Computed values

At the SevenNet-0 (machine-learned potential) level, Cs2BaSrTe2F2 [P4mm] (remark: doubtful: the cell and its end members may not have kept one structure) shows an energy of mixing from CsBaTeF and CsSrTeF in the P4/nmm structure of 4.982 meV/atom.